{"formula": "beta-mercuric chromate", "xc": "r2SCAN meta-GGA", "enthalpy of formation [eV atom⁻¹]": -1.32}
{"formula": "Nb4Co4Si7", "sg": "I4/mmm", "case": "(100) surface, non-spin-polarized", "xc": "r2SCAN meta-GGA", "electron work function [eV]": 4.82}